DFT results

compound, space group, theory, result
NaMgBO₃, No. 198, r²SCAN, net magnetization 0.0 Bohr magnetons per atom
Rb₂Au₄Pb, No. 216, PBE, E_form -0.2 eV per atom